{"formula": "trirutile LiFe2F6", "sg": "P42nm", "xc": "r2SCAN+U", "reaction energy for F2 evolution [eV per molecule]": 6.10, "first-stage gravimetric F2 release capacity [%]": 8.2}
{"formula": "PdGeF6", "sg": "R-3", "xc": "DFT-r2SCAN", "reaction energy for F2 evolution [eV per molecule]": 4.95, "first-stage gravimetric F2 release capacity [%]": 13.0}
{"formula": "Na2PdF4", "sg": "P21/c", "xc": "DFT-r2SCAN", "reaction energy for F2 evolution [eV per molecule]": 4.56, "first-stage gravimetric F2 release capacity [%]": 16.6}
{"formula": "Na2CoF6", "sg": "P42/mnm", "xc": "r2SCAN+U", "reaction energy for F2 evolution [eV per molecule]": 1.26, "first-stage gravimetric F2 release capacity [%]": 8.7}